[ωB97X-D3(BJ)] gaseous V(O)Et3, name: triethyloxovanadium: q_Hirshfeld(V) = 0.49 e, q_Hirshfeld(O) = -0.32 e, stockholder (Hirshfeld) charge on each ethyl ligand = -0.06 e
[ωB97X-D3(BJ)] gaseous V(NtBu)Br3⁻, doublet, anion of: tribromo(tert-butylimido)vanadium: q_Hirshfeld(V) = 0.24 e, q_Hirshfeld(NtBu) = -0.25 e, Hirshfeld net atomic charge on each bromine = -0.32 e, Hirshfeld ρ_s(V) = 1.07, spin population on the N-t-Bu fragment from Hirshfeld analysis = -0.18, Hirshfeld spin population per Br atom = 0.04